Within rev-vdW-DF2//r²SCAN+rVV10, the reaction HfCp(NMe2)3 → Hf(C5H5)(NMe2)2* + NMe2* (HfCp(NMe2)3 = (cyclopentadienyl)tris(dimethylamido)hafnium) on bare (111) face of platinum (simulation cell cross-section 1.07 nm²) (remark: r2SCAN+rVV10 missed its lab check on barriers; crowded by its periodic images; its electronic state is in doubt; other bonds change too; the saddle covers only part of the step; the saddle may be that of another motion) is found to have an activation barrier (from the adsorbed state) of 0.48 eV and a transition-state energy (relative to the separated reactants) of -2.10 eV. Within optB88-vdW//r²SCAN+rVV10, the reaction Hf(NMe2)4 → Hf(NMe2)3* + NMe2* (Hf(NMe2)4 = tetrakis(dimethylamido)hafnium) at a full inhibitor layer of aniline (bound by aniline + OH* → C6H6N* + H2O; 4.6 per nm²), less one molecule per cell, on hydroxylated m-HfO₂(-111) (2.3 terminal OH/nm², 2.3 bridging OH/nm²) (simulation cell cross-section 1.31 nm²) (remark: not checked against measurements; from a constrained structure, not a true saddle) is found to have a transition-state energy (relative to the separated reactants) of 3.34 eV, an activation barrier (from the adsorbed state) of 4.29 eV and a shift of the transition-state energy by the inhibitor (inhibited less uninhibited surface, each at its best site) of 5.43 eV. The reaction Ru(tmm)(CO)3 → Ru(tmm)(CO)2* + CO* (Ru(tmm)(CO)3 = tricarbonyl(trimethylenemethane)ruthenium) at a full inhibitor layer of 1-hexene (bound by BuCHCH2 → C6H11* + ½ H2; 4.4 per nm²), less one molecule per cell, on bare (0001) face of ruthenium (simulation cell cross-section 1.57 nm²) was studied in optB88-vdW//r²SCAN+rVV10 (remark: not checked against measurements; other bonds change too; the inhibitors move aside, over an unknown barrier), where its reaction energy (from the separated reactants to the adsorbed products) equals -1.57 eV. Within transition-state theory on ωB97M-V//r²SCAN+rVV10, hydridodimethylaluminium adsorbed on a-SiO₂ with an OH site density of 4.1 sites/nm² (surface cell area 1.45 nm², p = 10 Pa) (remark: not checked against measurements; one patch of a glass that a learned potential made; the slab has a lower form) is found to have a log10 of the equilibrium fractional coverage by the intact molecule, ignoring reactions (250 °C) of -2.4. Within transition-state theory on optB88-vdW//r²SCAN+rVV10, the reaction MoO2Cl2 → MoO2Cl2* (between the inhibitors) at a full inhibitor layer of butanoic acid (bound by nPrCOOH → C4H7O2* + ½ H2; 5.6 per nm²), less one molecule per cell, on bare TiN(100) slab (surface cell area 1.78 nm², p = 10 Pa) (remark: not checked against measurements; from a constrained structure, not a true saddle; the top may be a constrained point on the way into the layer; with estimated vibrations) is found to have a log10 of the reverse rate constant in s⁻¹ (400 °C) of 4.1. Trichloro(cyclopentadienyl)hafnium adsorbed on a full inhibitor layer of acetic acid (bound by AcOH → C2H3O2* + ½ H2; 6.7 per nm²) on bare (111) face of copper (surface cell area 1.48 nm², p = 10 Pa) was studied in transition-state theory on rev-vdW-DF2//r²SCAN+rVV10 (remark: not checked against measurements; with estimated vibrations), where its log10 of the equilibrium fractional coverage by the intact molecule, ignoring reactions (250 °C) equals -11.2. The reaction [C2H4S2]H* + Ru(EtCp)2 → [C2H4S2]Ru(EtCp)* + EtCpH (Ru(EtCp)2 = bis(ethylcyclopentadienyl)ruthenium) at a full inhibitor layer of 1,2-ethanedithiol (bound by ethanedithiol + NH2* → C2H5S2* + NH3; 3.4 per nm²) on a-Si₃N₄ surface bearing 4.3 NH₂ groups and 4.3 NH groups per nm² (simulation cell cross-section 1.16 nm²) was studied in HSE06-D3(BJ)//r²SCAN+rVV10 (remark: not checked against measurements; crowded by its periodic images; its edge-sharing tetrahedra may be unusually reactive; one patch of a glass that a learned potential made; the reference layer relaxed to a lower form; the slab has a lower form), where its activation barrier (from the adsorbed state) equals 1.87 eV. Within r²SCAN+rVV10, H2 adsorbed on a full inhibitor layer of 3-hexyne (bound by hexyne + H* → C6H11*; 2.7 per nm²) on amorphous WO₃, OH coverage 4.1 nm⁻² (native WOx model) (simulation cell cross-section 1.46 nm²) (remark: one patch of a glass that a learned potential made) is found to have a change in the cell's dipole moment on adsorption (positive if its positive end points outward) of -0.02 e Å, a zero-point correction to the adsorption energy of 0.07 eV and a harmonic entropy of adsorption (250 °C, 1 bar) of -84 J/(mol K). The reaction MoO2Cl2 → MoO2Cl* + Cl* at a full inhibitor layer of (dimethylamino)trimethylsilane (bound by SiMe3(NMe2) + H* → SiC3H9* + C2H7N; 2.8 per nm²), less one molecule per cell, on ZnO(0001) (wurtzite, hydroxylated, bridging OH 5.6/nm²) (surface cell area 1.44 nm², p = 10 Pa) was studied in transition-state theory on r²SCAN+rVV10 (remark: not checked against measurements; the polar slab has an unscreened field; the product can fall back, so it assumes a further step that takes 1 s; with estimated vibrations), where its log10 of the net rate per site in s⁻¹, ignoring competing reactions (250 °C) equals 2.8, its log10 of the net rate per site in s⁻¹, ignoring competing reactions (400 °C) equals 2.3 and its log10 of the net rate per site in s⁻¹, ignoring competing reactions (550 °C) equals 1.6. The reaction Hf(NMe2)4 → C8H23HfN4* + H* (by C-H scission; Hf(NMe2)4 = tetrakis(dimethylamido)hafnium) at a full inhibitor layer of butanethiol (bound by BuSH → C4H9S* + H*; 4.4 per nm²), less one molecule per cell, on bare NiSi(010), in the setting Pnma, whose b is the shortest axis (1.13 nm² cell) was studied in optB88-vdW//r²SCAN+rVV10 (remark: not checked against measurements; a product has no bond to the surface, and might desorb; the inhibitors move aside, over an unknown barrier; the reference layer relaxed to a lower form; the slab has a lower form), where its reaction energy (from the separated reactants to the adsorbed products) equals 0.58 eV. Within ωB97M-V//r²SCAN+rVV10, the reaction O-H* + Hf(OiPr)4 → O-Hf(OiPr)3* + iPrOH (Hf(OiPr)4 = tetraisopropoxohafnium) on a-Al₂O₃ with an OH site density of 7.2 sites/nm² (simulation cell cross-section 2.22 nm²) (remark: r2SCAN+rVV10 missed its lab check on barriers; a lower path may exist; one patch of a glass that a learned potential made; the slab has a lower form) is found to have a transition-state energy (relative to the separated reactants) of -2.36 eV. The reaction HfCl4 → HfCl3* + Cl* (opening one of the surface's Si-Si bonds) on Si₀.₅Ge₀.₅(100) terminated with OH on the Si atom and H on the Ge atom of every dimer, on alternate sides of the row (surface cell area 1.22 nm², p = 10 Pa) was studied in transition-state theory on r²SCAN+rVV10 (remark: this method missed its lab check on sticking probabilities; a lower path may exist; one random arrangement of the alloy; the product can fall back, so it assumes a further step that takes 1 s; with estimated vibrations), where its log10 of the net rate per site in s⁻¹, ignoring competing reactions (150 °C) equals -30.0, its log10 of the net rate per site in s⁻¹, ignoring competing reactions (250 °C) equals -26.5, its log10 of the net rate per site in s⁻¹, ignoring competing reactions (350 °C) equals -24.4 and its log10 of the net rate per site in s⁻¹, ignoring competing reactions (450 °C) equals -22.9. The reaction O-[C3H9Si]* + HfCl4 → O-HfCl3* + [C3H9Si]Cl at a full inhibitor layer of (dimethylamino)trimethylsilane (bound by SiMe3(NMe2) + H* → SiC3H9* + C2H7N; 2.8 per nm²), less one molecule per cell, on wurtzite CoO(0001) with 5.7 bridging OH per nm² (a model of cobalt's native oxide) (1.40 nm² cell) was studied in optB88-vdW//r²SCAN+rVV10 (remark: not checked against measurements; this method nearly closes the oxide's gap), where its reaction energy (from the separated reactants to the adsorbed products) equals -2.05 eV and its reaction energy (from the separated reactants to the separated products) equals -1.42 eV. MoO2Cl2 adsorbed on a full inhibitor layer of (dimethylamino)trimethylsilane (bound by SiMe3(NMe2) → SiC5H14N* + ½ H2; 2.0 per nm²) on bare W₂N(001) with the tetragonal β-Mo₂N structure (simulation cell cross-section 1.46 nm²) was studied in transition-state theory on r²SCAN+rVV10 (remark: not checked against measurements; its electronic state is in doubt; the slab has a lower form; with estimated vibrations), where its Arrhenius activation energy of molecular desorption (400 °C) equals 6.21 eV, its log10 of the prefactor of molecular desorption in s⁻¹ (400 °C) equals 19.4, its log10 of the rate constant of molecular desorption in s⁻¹ (250 °C) equals -40.5, its log10 of the rate constant of molecular desorption in s⁻¹ (400 °C) equals -27.1 and its log10 of the rate constant of molecular desorption in s⁻¹ (550 °C) equals -18.6. Within transition-state theory on r²SCAN+rVV10, the reaction Hf(NMe2)4 → Hf(NMe2)3* + NMe2* (Hf(NMe2)4 = tetrakis(dimethylamido)hafnium) at a full inhibitor layer of butylsilane (bound by SiH3(nBu) → SiC4H11* + ½ H2; 4.7 per nm²) on bare (110) face of tungsten (surface cell area 1.48 nm², p = 10 Pa) (remark: not checked against measurements; from a constrained structure, not a true saddle; the final products' energy is unknown; with estimated vibrations) is found to have a log10 of the net rate per site in s⁻¹, ignoring competing reactions (150 °C) of -67.7, a log10 of the net rate per site in s⁻¹, ignoring competing reactions (250 °C) of -56.1 and a log10 of the net rate per site in s⁻¹, ignoring competing reactions (350 °C) of -48.2. Within transition-state theory on rev-vdW-DF2//r²SCAN+rVV10, the reaction O-H* + Ru(EtCp)(NC4H4) → O-Ru(NC4H4)* + EtCpH (Ru(EtCp)(NC4H4) = (ethylcyclopentadienyl)(pyrrolyl)ruthenium) on amorphous MoO₃ with an OH density of 4.1 nm⁻², as a model of native Mo oxide (surface cell area 1.46 nm², p = 10 Pa) (remark: this method missed its lab check on sticking probabilities; one patch of a glass that a learned potential made) is found to have a log10 of the net rate per site in s⁻¹, ignoring competing reactions (150 °C) of -6.5, a log10 of the net rate per site in s⁻¹, ignoring competing reactions (250 °C) of -4.4, a log10 of the net rate per site in s⁻¹, ignoring competing reactions (350 °C) of -3.8 and a log10 of the net rate per site in s⁻¹, ignoring competing reactions (450 °C) of -3.5. The reaction PH2(tBu) → PH2* + tBu* (PH2(tBu) = (tert-butyl)phosphine) on H-capped germanium (100)-(2×1) surface, one H on each atom of the dimers (simulation cell cross-section 1.28 nm²) was studied in HSE06-D3(BJ)//r²SCAN+rVV10 (remark: r2SCAN+rVV10 missed its lab check on barriers; a higher saddle may lie on the way; a lower path may exist), where its activation barrier (from the adsorbed state) equals 3.28 eV and its transition-state energy (relative to the separated reactants) equals 2.80 eV. Within r²SCAN+rVV10, WF6 adsorbed on bare (110) face of molybdenum (simulation cell cross-section 1.12 nm²) (remark: the adsorbed molecule has a nearly broken bond) is found to have a shortest distance from the molecule's W to the surface's Mo of 2.49 Å.